Crystal	Space group	Case	Theory	Result
MoTaW₂	P2/m	+2.25% biaxial strain in (001), no Poisson relaxation	MACE-MPA-0 (machine-learned potential)	energy relative to the unstrained structure 33.64 meV atom⁻¹; average in-plane normal stress (+ tensile, − compressive) 13.47 GPa
ordered In₀.₅Al₀.₅N	Pna2₁	+2% axial strain in the [010] direction	DFT (PBE)	CBM effective mass 0.18 mₑ